| Formula | Symmetry | Theory | Remark | Result |
|---|---|---|---|---|
| monoclinic Mn₅O₈ | C2/m | r2SCAN+U | - | net magnetization 0.00 T; energy of the lowest non-ferromagnetic order relative to the ferromagnetic state -1 meV per magnetic atom |
| hexagonal MnFeGe | P6̄2m | r2SCAN | - | net magnetization 1.54 T; energy of the lowest non-ferromagnetic order relative to the ferromagnetic state 48 meV per magnetic atom |
| rhombohedral Co₁₈Ni₁₄IrCu₁₁ | R3m | r2SCAN | the magnetic order is undecided | net magnetization 1.03 T; modulus of the electron spin polarization P(E_F) 51 % |
| ferberite (FeWO4) | P2/c | r2SCAN | - | net magnetization 0.00 T; energy of the lowest non-ferromagnetic order relative to the ferromagnetic state -18 meV per magnetic atom |
| triclinic Ba₃PtV₄(PO₄)₈ | P1 | r2SCAN+U | the magnetic order is undecided | net magnetization 0.04 T |
| orthorhombic TiRh₃Al₂ | Cmme | r2SCAN-L | - | net magnetization 0.00 T; modulus of the electron spin polarization P(E_F) 0.00 % |
| triclinic Sr₇GdMn₈Se₈O₄₈ | P1 | r2SCAN+U | the magnetic order is undecided | net magnetization 0.10 T |
| triclinic Ca₂Cu₆Pt₇AuO₂₄ | P1̄ | r2SCAN+U | the magnetic order is undecided | net magnetization 0.08 T |
| monoclinic Li₂Ni₂₃O₂₄ | P2/m | r2SCAN+U | - | net magnetization 0.00 T; energy of the lowest non-ferromagnetic order relative to the ferromagnetic state -102 meV per magnetic atom |
| Sc24Mg8B32F3 | P3m1 | r2SCAN | the magnetic order is undecided | net magnetization 0.01 T; modulus of the electron spin polarization P(E_F) 0.00 %; energy of the lowest non-ferromagnetic order relative to the ferromagnetic state 4 meV per magnetic atom |
| orthorhombic LiCa₂CeSeS₃ | Pnma | r2SCAN | the magnetic order is undecided | net magnetization 0.00 T |
| monoclinic Ta₃WS₈ | Cm | r2SCAN+rVV10 | the magnetic order is undecided | net magnetization 0.00 T; modulus of the electron spin polarization P(E_F) 0.00 %; energy of the lowest non-ferromagnetic order relative to the ferromagnetic state 0.0 meV per magnetic atom |